Task: estimate the r2SCAN+rVV10+SOC result for CrClBr<sub>2</sub> (#12).
Answer: magnetic moment per atom 0.75 μ_B/atom

Task: estimate the DFT-LDA result for CeAl<sub>2</sub>Ge<sub>2</sub> (#164).
Answer: magnetic moment per atom 0.16 μ_B/atom

Q: What does r²SCAN give for the (100) surface of MnNi4Ge (C2/m) (3.7 Å film)?
A: The magnetic moment per atom is 0.98 μ_B/atom.

Q: What does r²SCAN give for a sheet of HfTiV<sub>2</sub>Se<sub>8</sub> (#12) (1 ML)?
A: The magnetic moment per atom is 0.20 μ_B/atom.

Task: estimate the mBJ result for Ca<sub>6</sub>CoNiMn<sub>2</sub>O<sub>12</sub> (#155) (remark: not the ground state).
Answer: magnetic moment per atom 0.50 μ_B/atom

Q: What does r²SCAN give for La<sub>2</sub>ZnVO<sub>6</sub> (#148)?
A: The magnetic moment per atom is 0.10 μ_B/atom.

Q: What does GGA-PBEsol give for BaMoFeP<sub>2</sub> (100) (#119) (3.9 Å thick film)?
A: The magnetic moment per atom is 0.53 μ_B/atom.

Task: estimate the r²SCAN result for Ti<sub>3</sub>Co<sub>5</sub>Al<sub>2</sub> (110) (#123) (6.2 Å thick film) (remark: doubtful).
Answer: magnetic moment per atom 0.25 μ_B/atom

Q: What does r2SCAN+rVV10 give for NaCrF<sub>6</sub> (001) (#225) (4.1 Å thick film)?
A: The magnetic moment per atom is 0.12 μ_B/atom.

Q: What does HSE give for CaRhCoP<sub>2</sub> (100) (#119) (7.8 Å thick film)?
A: The magnetic moment per atom is 0.09 μ_B/atom.

Task: estimate the GGA-PBEsol result for the (010) surface of MgNd2TiO6 (P21/c) (5.6 Å film).
Answer: magnetic moment per atom 0.60 μ_B/atom

Q: What does DFT-LDA give for CaCo<sub>2</sub>As<sub>2</sub> (#129)?
A: The magnetic moment per atom is 0.09 μ_B/atom.

Q: What does HSE give for Ti<sub>2</sub>WCo<sub>3</sub>Ge<sub>3</sub> (010) (#38) (10.5 Å thick film)?
A: The magnetic moment per atom is 0.56 μ_B/atom.

Task: estimate the GGA-PBEsol result for ScCo (110) (#221) (13.0 Å thick film).
Answer: magnetic moment per atom 0.02 μ_B/atom

Q: What does DFT-LDA give for a (110) film of Y2RuCo (about 7 Å thick, with Pt for the outermost Co)?
A: The magnetic moment per atom is 0.00 μ_B/atom.

Q: What does HSE give for PtNi<sub>3</sub> (11-20) (#166) (6.5 Å thick film)?
A: The magnetic moment per atom is 0.84 μ_B/atom.

Task: estimate the r²SCAN result for the (110) surface of CoCr2Se4 (C2/m) (6.8 Å film).
Answer: magnetic moment per atom 1.00 μ_B/atom

Task: estimate the HSE03 result for a sheet of MnS<sub>2</sub> (#164) (3L).
Answer: magnetic moment per atom 1.00 μ_B/atom

Q: What does r²SCAN give for a (11-20) film of CTa<sub>2</sub> (ca. 8 Å thick, outermost tantalum exchanged for chromium)?
A: The magnetic moment per atom is 0.61 μ_B/atom.

Q: What does r²SCAN give for Fe<sub>2</sub>Co (11-20) (#164) (7.9 Å thick film)?
A: The magnetic moment per atom is 2.47 μ_B/atom.

Q: What does TM give for CsFe2SbP (Cmcm)?
A: The magnetic moment per atom is 0.30 μ_B/atom.

Task: estimate the HSE result for MgZr<sub>3</sub>Co<sub>2</sub> (101) (#123) (8.8 Å thick film).
Answer: magnetic moment per atom 0.24 μ_B/atom

Q: What does DFT-LDA give for Cs<sub>4</sub>IrS<sub>2</sub>O<sub>2</sub> (#2) (remark: doubtful: the smearing may have much effect on the result)?
A: The magnetic moment per atom is 0.12 μ_B/atom.

Task: estimate the r²SCAN result for the (110) surface of MnFe2Ni (P4mm) (6.9 Å film).
Answer: magnetic moment per atom 2.50 μ_B/atom

Task: estimate the GGA-PBEsol result for a (0001) film of TiCo3 (about 8 Å thick).
Answer: magnetic moment per atom 0.75 μ_B/atom

Task: estimate the HSE result for TiVO<sub>4</sub> (#20).
Answer: magnetic moment per atom 0.17 μ_B/atom

Measurements on MnAlGe (P4/nmm) find a saturation moment per atom of 0.567 μB (Cu2Sb type).
Q: What does GGA-PBEsol give for Cu2Sb-type MnAlGe (P4/nmm)?
A: The magnetic moment per atom is 0.58 μ_B/atom.

Q: What does GGA-PBEsol give for gamma-LiFeO<sub>2</sub>?
A: The magnetic moment per atom is 0.74 μ_B/atom.

Q: What does GGA-PBEsol give for Sm<sub>2</sub>CrMoO<sub>8</sub> (#119)?
A: The magnetic moment per atom is 1.00 μ_B/atom.

Task: estimate the HSE result for Fe<sub>5</sub>Ni<sub>7</sub> (#65).
Answer: magnetic moment per atom 1.74 μ_B/atom

Task: estimate the GGA-PBEsol result for a (110) film of MgPd<sub>2</sub>Cu (ca. 11 Å thick, outermost copper exchanged for manganese).
Answer: magnetic moment per atom 0.44 μ_B/atom

Q: What does WC give for Mn2PdPtTe8 (C2/m)?
A: The magnetic moment per atom is 0.45 μ_B/atom.